crystal; case; functional; remark; q for E_VBM ≤ EF ≤ E_CBM in a-InGaZn4O7 [e]
interstitial Ga near the a-Al2O3/a-InGaZn4O7 interface; 6.7 Å into the amorphous InGaZn4O7 from interface 2, bonded to 5 O at charge +3; HISS; "one site in one model; shallow levels aren't counted; includes a wider rearrangement of the stack; the defect moves or rebonds away from this site"; 3